1. PdAu [C2/m], neutral interstitial O (Oᵢ), 36-atom supercell, Pd-rich conditions: r2SCAN+D3(BJ)-ATM (remark: doubtful: it includes the strain energy of another functional's geometry) defect formation energy 1.05 eV
2. ScZnCrO4 [Imma], neutral Sc vacancy, 28-atom cell, from the pure elements: GGA-PBEsol defect formation energy 8.30 eV
3. CaMg₅Se₆ [C2/m], neutral Mg vacancy defect (VMg) (site 2 of 3), 36-atom cell, μ_i = μ_i(pure element): PET-OMAD-S (machine-learned potential) defect formation energy 3.80 eV
4. NbW₂S₃Se₃ [P3m1], neutral Se vacancy defect (VSe) (site 1 of 3), 36-atom cell, μ_i = μ_i(pure element): PET-OMat-S (machine-learned potential) (remark: doubtful: it includes the strain energy of another functional's geometry) defect formation energy 2.03 eV
5. WCo₂Ni [P4/mmm], neutral Co-on-W antisite (CoW), 32-atom cell, μ_i = μ_i(pure element): r²SCAN (remark: doubtful) defect formation energy -0.68 eV
6. TaW₅Mo₂ [Pbam], neutral W vacancy defect (VW) (site 3 of 3), 32-atom cell, μ_i = μ_i(pure element): PET-OMAD-S (machine-learned potential) defect formation energy 3.39 eV
7. La₂Ni₃P₄ [P4̄m2], neutral Ni vacancy defect (VNi) (site 2 of 3), 36-atom cell, μ_i = μ_i(pure element): DFT-LDA (remark: doubtful: it includes the strain energy of another functional's geometry) defect formation energy 1.17 eV
8. TaSiTe [P4/nmm], neutral Si vacancy defect (VSi), 24-atom cell, μ_i = μ_i(pure element): PET-OMat-S (machine-learned potential) (remark: doubtful: it includes the strain energy of another functional's geometry) defect formation energy 2.30 eV
9. ordered ZrSnS₃.₅Se₀.₅ [Pm], neutral S vacancy defect (VS) (site 5 of 5), 24-atom cell, μ_i = μ_i(pure element): r2SCAN+D3(BJ) defect formation energy 1.73 eV
10. Zr4GaC3 [P63/mmc], neutral Zr vacancy (3-fold site), 48-atom cell, from the pure elements: r²SCAN defect formation energy 5.55 eV
11. InGa₅P₂As₄ [Cm], neutral As vacancy defect (VAs) (site 4 of 4), 36-atom cell, μ_i = μ_i(pure element): GGA-PBEsol (remark: doubtful) defect formation energy 3.00 eV
12. Co₆Hf₂ZrSi₆ [C2/m], neutral Zr-on-Hf antisite (ZrHf), 30-atom cell, μ_i = μ_i(pure element): PET-OMat-S (machine-learned potential) defect formation energy -0.23 eV